Calculated properties

Ru1 Si2 in Fm-3m, lattice parameters set to NiSi2 values by DFT (PBEsol) -> density of states within about 0.2 eV of the Fermi energy 0.610 states/eV per atom, average Fermi velocity 6.452 10⁵ m/s
S3 Ta1 Te1 Zr1 in P3m1, lattice parameters set to TaMoS3Te values by PBE+D3(BJ) -> density of states within about 0.2 eV of the Fermi energy 0.716 states/eV per atom
O6 Re1 W1 in P4/mmm by DFT-LDA -> density of states within about 0.2 eV of the Fermi energy 0.165 states/eV per atom
Co3 Cu3 Sn2 in R-3m by vdW-DF-cx -> density of states within about 0.2 eV of the Fermi energy 1.080 states/eV per atom, spin polarization ratio near the Fermi energy -61.21 %, largest on-site spin moment 1.504 μB
titanium aluminide in P4/nmm, under uniaxial strain of -0.5% in the [100] direction by DFT-LDA -> density of states within about 0.2 eV of the Fermi energy 0.956 states/eV per atom, average Fermi velocity 2.490 10⁵ m/s
Pb2HfNbO6 in P4/mmm by DFT (PBEsol) -> density of states within about 0.2 eV of the Fermi energy 0.335 states/eV per atom
titanium trialuminide in Imm2 by DFT (PBEsol) -> density of states within about 0.2 eV of the Fermi energy 0.456 states/eV per atom, average Fermi velocity 4.930 10⁵ m/s
copper aluminium diselenide in Amm2 by rev-vdW-DF2 -> density of states within about 0.2 eV of the Fermi energy 0.197 states/eV per atom, average Fermi velocity 8.422 10⁵ m/s